Computed values

cubic RbBiO3 by optB88-vdW -> net magnetization 0.0 μB per atom
RbK2InAs2 [Pbcm] by r2SCAN+rVV10 -> largest eigenvalue of κ_lat (r2SCAN, phonon BTE, T = 300 K) 1.03 W/(m·K)
Rb2GeCl6 [Fm-3m] by a fit to the RPA's screening (on r2SCAN's bands) -> range-separation parameter 1.30 Å⁻¹
ZnGaSi5As3 [Imm2], temperature: 300 by Boltzmann equation in PET-MAD, on a structure that the potential relaxed and DFT didn't -> coherence fraction κC/κL at 300 K (MLIP, BTE) 0.42 %, Γ_4ph/Γ_total of heat-carrying modes (300 K, BTE, ML potential) 8.0 %, phonon mean free path at which the normalized cumulative κL reaches 0.5 (BTE with an MLFF, T = 300 K) 103.9 nm, BTE-calculated a-axis lattice thermal conductivity κL at T = 300 K using a machine learning potential (MLP) 22.91 W/(m·K), lattice thermal conductivity κb at 300 K from BTE calculations with an ML potential 23.38 W/(m·K), c-axis lattice thermal conductivity at 300 K from the Boltzmann transport equation with a machine-learned potential 10.00 W/(m·K)